Computed values

At the r2SCAN meta-GGA level, a Ga atom (bonded to 4 O; 3.80 Å from the defect) at an O vacancy holding one H (charge -1; as H on metal; the missing O was bonded to 4 Ga; nearest metals Ga at 1.9 Å, Ga at 2.1 Å, Ga at 2.2 Å, Ga at 2.3 Å and Ga at 3.2 Å) in a-Ga₂O₃ (remark: not checked against measurements; a learned potential made the glass; metals trap two of the electrons, and in HSE06 such forms are almost never as stable as charge +1; without the cell's charged background, about 0.2 eV higher per unit of positive charge; with the core hole its sign may differ) shows a ΔEB(Ga 1s, initial state) with respect to the pristine-film Ga average of 0.19 eV and a Ga 1s BE shift (initial state only, same atom, defective minus pristine) of 0.08 eV.
At the r2SCAN meta-GGA level, a Ga atom (bonded to 4 O; 3.70 Å from the defect) at interstitial H (charge +1; as a hydroxyl; nearest metals Zn at 2.4 Å, Zn at 2.4 Å, Zn at 2.4 Å, Ga at 2.4 Å and In at 2.7 Å) in low-density non-crystalline InGaZnO₄ (mass density 5.53 g/cm³) (remark: not checked against measurements; a learned potential made the glass; without the cell's charged background, about 0.2 eV higher per unit of positive charge; with the core hole its sign may differ) shows a ΔEB(Ga 1s, initial state) with respect to the pristine-film Ga average of 0.21 eV and a Ga 1s BE shift (initial state only, same atom, defective minus pristine) of -0.01 eV.
According to r2SCAN meta-GGA, a Ga atom (bonded to 5 O; 3.44 Å from the defect) at an O vacancy (charge +2; the missing O was bonded to 1 In and 2 Ga; nearest metals Ga at 2.1 Å, In at 2.3 Å, Ga at 2.8 Å, In at 3.4 Å and Ga at 3.4 Å) in amorphous In-Ga oxide (In:Ga = 3:1) (remark: not checked against measurements; a learned potential made the glass; includes a lasting rearrangement of the glass; without the cell's charged background, about 0.2 eV higher per unit of positive charge; with the core hole its sign may differ) has a ΔEB(Ga 1s, initial state) with respect to the pristine-film Ga average of 0.01 eV and a Ga 1s BE shift (initial state only, same atom, defective minus pristine) of 0.22 eV.
According to r2SCAN meta-GGA, a Ga atom (neighbours O at 1.82, 1.83, 1.88 and 2.03 Å; nearest metal Ga at 2.73 Å; 1.92 Å from the defect) at an O vacancy (charge +2; the missing O was bonded to 3 Ga and 1 Zn; nearest metals Ga at 1.9 Å, Zn at 2.4 Å, Ga at 2.4 Å, Ga at 2.5 Å and Ga at 3.2 Å) in amorphous Ga-Zn-O with Ga:Zn = 5:1 (remark: not checked against measurements; a learned potential made the glass; without the cell's charged background, about 0.2 eV higher per unit of positive charge; with the core hole its sign may differ) has a ΔEB(Ga 1s, initial state) with respect to the pristine-film Ga average of 1.07 eV and a Ga 1s BE shift (initial state only, same atom, defective minus pristine) of 0.89 eV.
According to r2SCAN meta-GGA, a Ga atom (bonded to 6 O; to 5 O without the defect; 2.35 Å from the defect) at interstitial H (charge -1; as a hydroxyl; nearest metals Ga at 2.3 Å, Ga at 2.5 Å, In at 2.7 Å, Ga at 2.9 Å and In at 3.1 Å) in amorphous In-Ga-O with In:Ga = 1:2 (remark: not checked against measurements; a learned potential made the glass; metals trap two of the electrons, and in HSE06 such forms are almost never as stable as charge +1; without the cell's charged background, about 0.2 eV higher per unit of positive charge; with the core hole its sign may differ) has a ΔEB(Ga 1s, initial state) with respect to the pristine-film Ga average of 0.06 eV and a Ga 1s BE shift (initial state only, same atom, defective minus pristine) of 0.30 eV.
At the r2SCAN meta-GGA level, a Ga atom (bonded to 4 O; 3.72 Å from the defect) at interstitial H (charge +1; as a hydroxyl; nearest metals Zn at 2.5 Å, Zn at 2.5 Å, Zn at 2.7 Å, Zn at 2.9 Å and Zn at 3.2 Å) in amorphous Ga-Zn oxide (Ga:Zn = 1:2) (remark: not checked against measurements; a learned potential made the glass; includes a lasting rearrangement of the glass; without the cell's charged background, about 0.2 eV higher per unit of positive charge; with the core hole its sign may differ) shows a ΔEB(Ga 1s, initial state) with respect to the pristine-film Ga average of 0.14 eV and a Ga 1s BE shift (initial state only, same atom, defective minus pristine) of -0.12 eV.
According to r2SCAN meta-GGA, a Ga atom (bonded to 4 O; 2.92 Å from the defect) at an O vacancy holding one H (charge +1; as H on metal; the missing O was bonded to 3 Ga; nearest metals Ga at 2.0 Å, Ga at 2.2 Å, Ga at 2.7 Å, Ga at 3.0 Å and Ga at 3.3 Å) in amorphous In-Ga oxide (In:Ga = 1:5) (remark: not checked against measurements; a learned potential made the glass; includes a lasting rearrangement of the glass; without the cell's charged background, about 0.2 eV higher per unit of positive charge; with the core hole its sign may differ) has a ΔEB(Ga 1s, initial state) with respect to the pristine-film Ga average of 0.28 eV and a Ga 1s BE shift (initial state only, same atom, defective minus pristine) of 0.35 eV.
At the r2SCAN meta-GGA level, a Ga atom (bonded to 4 O; 2.62 Å from the defect) at interstitial H (charge +1; as a hydroxyl; nearest metals Zn at 2.4 Å, Zn at 2.5 Å, Ga at 2.6 Å, In at 2.7 Å and In at 2.8 Å) in amorphous indium gallium zinc oxide with an atomic ratio of In:Ga:Zn = 4:2:3 (remark: not checked against measurements; a learned potential made the glass; without the cell's charged background, about 0.2 eV higher per unit of positive charge; with the core hole its sign may differ) shows a ΔEB(Ga 1s, initial state) with respect to the pristine-film Ga average of -0.12 eV and a Ga 1s BE shift (initial state only, same atom, defective minus pristine) of 0.15 eV.